First-principles data

r²SCAN+D3(BJ) run on ZrMo3S6Te2 (space group Imm2) finished: average volume per atom = 20.8 A^3/atom